Compound & Symmetry & System & Method & Remark & Result \\
\hline
La2Pt3NiIn2 & P3m1, #156 & (11-20) surface plane, slab thickness = 11.4 Å & HSE06 & - & DOS near EF (about ±0.2 eV) 0.382 states/eV per atom \\
Hf4TaNb3N8 & Pm & neutral Ta-on-Nb antisite (site 1 of 3), 32-atom cell, from the pure elements & r2SCAN-L & doubtful: it includes the strain energy of another functional's geometry & defect formation energy 0.17 eV \\
MgPt2Ga & I4/mmm, #139 & zinc incorporated on the magnesium sublattice, sublattice concentration 1/8 & r2SCAN & - & DOS near EF (about ±0.4 eV) 0.240 states/eV per atom \\
A15 V3Pd & - & - & r2SCAN & - & DOS near EF (about ±0.4 eV) 1.280 states/eV per atom; polycrystalline shear modulus in the Voigt-Reuss-Hill approximation 90.27 GPa; VRH-averaged elastic modulus E 237.1 GPa; second-order elastic constant C11 384.0 GPa; second-order elastic constant C12 125.7 GPa; second-order elastic constant C44 70.78 GPa \\